Computed values

- TiSiCO₆ (P2, #3): PBEsol+U (remark: doubtful: it includes the strain energy of another functional's geometry) enthalpy of mixing ΔH_mix from the C222 end members TiSi₂O₆ and TiC₂O₆ -0.749 meV atom⁻¹